Calculated properties

Compound; Symmetry; System; Functional; Remark; Result; experimental value
tetragonal BaFe₂PbO₆; #123; constrained to the SrFe₂PbO₆ lattice; PBEsol; -; "density of states within about 0.2 eV of the Fermi level 0.241 states/eV per atom; spin polarisation near the Fermi level -12.01 %; largest spin moment on one atom 2.886 μB"; -
monoclinic AuAlCl₂Br₂; #8; -; PBE+D3(BJ); -; theoretical band gap 1.32 eV; -
tetragonal InHF₂; #123; -; PBEsol; -; "lattice constant a 4.202 Å; lattice constant c 3.676 Å; density 3.936 g/cm³; mean distance to the nearest neighbour 1.969 Å; shortest distance from F to its first shell of neighbours 2.101 Å; longest distance from F to its first shell of neighbours 2.101 Å"; -
rutile SnO₂; #136; -; PBEsol+U; -; hole mass (harmonic mean over directions) 1.383 m_e; -
orthorhombic HfZrO₄; #65; -; MACE-MPA-0+D3(BJ) (machine-learned potential); -; energy relative to the C2/m structure -4.32 meV/atom; -
cubic SrHfO₃; #221; -; HSE06@PBE; -; theoretical band gap 5.51 eV; band gap 6.1 eV (cubic perovskite)
rhombohedral Ge₉Si; #160; -; PET-MAD-S 1.6 (machine-learned potential); without LO-TO splitting; highest zone-center phonon frequency 387 cm⁻¹; -
orthorhombic MgZn₂O₃; #44; -; PBE; -; "lattice constant a 3.278 Å; lattice constant b 9.798 Å; lattice constant c 4.599 Å; density 4.566 g/cm³; mean distance to the nearest neighbour 1.991 Å"; -